We ran r²SCAN on the (001) orthorhombic Zn6Ni6Ce surface [#71] (no spin) and found that its surface energy σ is 1.57 J/m^2. We ran r²SCAN on monoclinic ordered Sr0.5Ca0.5O2 [#5] and found that its K0 is 86 GPa. When MnIrSi [Pnma] is calculated with r²SCAN, the ΔEf is -0.72 eV atom⁻¹. We ran r²SCAN on Ba2TeCl2 [P-3m1] and found that its K0 is 31 GPa. When the (301) tetragonal Au4Ag4Pd surface [#139] is calculated with r²SCAN, the surface energy σ is 0.99 J/m^2. We ran r²SCAN on rhombohedral Ba2O3H2 [#166] and found that its average volume per atom is 16.9 Å³/atom. When CrTiO4 [P21/c] (start: HSE06) is calculated with G0W0@HSE06, the Eg (G0W0/HSE06) is 1.26 eV, the smallest same-spin direct gap from G0W0 on top of HSE06 is 1.28 eV, the splitting between majority- and minority-spin conduction band edges in HSE06-based G0W0 is 1.69 eV and the energy separation between spin-up and spin-down valence band maxima from one-shot GW on HSE06 is 0.24 eV. When MgMnTi2O6 [R3] (u: 10.0, double counting: following, bands: pbesol, kelvin: 600) is calculated with PBEsol+DMFT at 600 K with U = 10 eV, paramagnetic, the PM-state E_gap (DMFT) is 3.12 eV, the largest persistent on-site moment along one axis in the paramagnetic DMFT solution is 4.84 μ_B and the largest equal-time local moment along one axis in DMFT is 4.86 μ_B. When Cu2V2O7 [P-1] is calculated with r2SCAN+U, the shear elastic modulus is 40 GPa and the elastic modulus is 103 GPa. We ran r2SCAN+U on trigonal Fe4SrBaO8 [#162] and found that its ΔEf is -2.17 eV atom⁻¹. We ran r²SCAN on LaCr2Si2C [P4/mmm] and found that its K0 is 142 GPa. We ran r²SCAN on tetragonal AlCuPt2 [#123] and found that its magnetic moment per atom is 0.00 μ_B/atom. When trigonal NaK3P2O6F2 [#164] is calculated with HSE06, the calculated energy band gap is 6.51 eV. We ran r2SCAN+rVV10 on NbSbTe [C2/m] and found that its shear elastic modulus is 37 GPa and its elastic modulus is 95 GPa. When FeTaO4 [I41md] is calculated with r2SCAN+U, the shear elastic modulus is 104 GPa and the elastic modulus is 271 GPa. When LiPN2 [I-42d] is calculated with r2SCANh, the magnetic moment per atom is 0.00 μ_B/atom.